Computed values

When substitutional F on the O site in amorphous In-Zn-O (In:Zn = 2:1) (E$_{F}$ = CBM, chemical-potential references ½F$_{2}$, ½O$_{2}$) is calculated with hybrid DFT (HSE06) (remark: a learned potential made the glass; not checked against measurements; some sites trap no further electrons), the std. dev. of formation energy over sites, q = +1 is 0.25 eV.

We ran HISS on V_O defect in amorphous In-Sn oxide, In/Sn = 1/1 (Fermi level at the conduction band edge, relative to ½O$_{2}$) (remark: a learned potential made the glass; not checked against measurements) and found that its std. dev. of formation energy over sites, q = +2 is 0.73 eV.

When an O vacancy with one H inside, in amorphous InSnO (cation ratio In:Sn = 9:1) (E$_{F}$ = CBM, chemical-potential references ½O$_{2}$, ½H$_{2}$) is calculated with DD-PBE0 (remark: a learned potential made the glass; not checked against measurements; some of its traps are shallow in r2SCAN, and may ionise in a larger cell; at some sites another trap is over 1 eV lower), the std. dev. of formation energy over sites, q = -1 is 1.11 eV.

We ran HISS on an O vacancy with one H inside, in amorphous InTiO (cation ratio In:Ti = 5:1) (E$_{F}$ = CBM, chemical-potential references ½O$_{2}$, ½H$_{2}$) (remark: a learned potential made the glass; not checked against measurements; single trapped electrons weren't searched, and may be lower in hybrids) and found that its std. dev. of formation energy over sites, q = +1 is 0.36 eV.

When low-density a-InGaZnO$_{4}$ (4.75 g/cm³) with interstitial Cl (Fermi level at the conduction band edge, relative to ½Cl$_{2}$) is calculated with HSE06 (relaxed in HSE06) (remark: a learned potential made the glass; not checked against measurements), the std. dev. of formation energy over sites, q = -1 is 0.28 eV.

We ran DFT (r2SCAN) on an O vacancy with one H inside, in amorphous InScO (cation ratio In:Sc = 5:1) (E$_{F}$ = CBM, chemical-potential references ½O$_{2}$, ½H$_{2}$) (remark: a learned potential made the glass; not checked against measurements; some of its traps are shallow in r2SCAN, and may ionise in a larger cell; at some sites another trap is over 1 eV lower) and found that its std. dev. of formation energy over sites, q = -1 is 0.62 eV.

We ran hybrid DFT (HSE06) on interstitial H in amorphous In-Ga-Sn oxide (In:Ga:Sn = 1:1:1) (Fermi level at the conduction band minimum, against ½H2) (remark: a learned potential made the glass; not checked against measurements) and found that its std. dev. of formation energy over sites, q = +1 is 0.27 eV and its site-to-site standard deviation of the defect formation energy (q = -1, hydride only for q = -1) is 0.33 eV.

We ran DD-PBE0 on V_O defect in amorphous Sn-Zn oxide, Sn/Zn = 1/1 (Fermi level at the conduction band edge, relative to ½O$_{2}$) (remark: a learned potential made the glass; not checked against measurements) and found that its std. dev. of formation energy over sites, q = +2 is 0.71 eV.

When Cl interstitial in amorphous In-Ga-O (In:Ga = 2:1) (Fermi level at the conduction band edge, relative to ½Cl$_{2}$) is calculated with HSE06 (relaxed in HSE06) (remark: a learned potential made the glass; not checked against measurements), the std. dev. of formation energy over sites, q = -1 is 0.31 eV.

When O interstitial in amorphous Ga-Zn-O (Ga:Zn = 5:1) (Fermi level at the conduction band edge, relative to ½O$_{2}$) is calculated with DD-PBE0 (remark: a learned potential made the glass; not checked against measurements, and a related check on crystals missed), the std. dev. of formation energy over sites, q = 0 is 0.25 eV and the std. dev. of formation energy over sites, q = -2 is 0.39 eV.

We ran hybrid DFT (HSE06) on V_O defect in amorphous Sn-Zn oxide, Sn/Zn = 2/1 (Fermi level at the conduction band edge, relative to ½O$_{2}$) (remark: a learned potential made the glass; not checked against measurements; some of its traps are shallow in r2SCAN, and may ionise in a larger cell) and found that its std. dev. of formation energy over sites, q = 0 is 0.53 eV.

We ran HSE06 (relaxed in HSE06) on O interstitial in amorphous In-Ga-Zn-O (In:Ga:Zn = 3:1:1) (Fermi level at the conduction band edge, relative to ½O$_{2}$) (remark: a learned potential made the glass; not checked against measurements, and a related check on crystals missed) and found that its std. dev. of formation energy over sites, q = 0 is 0.23 eV.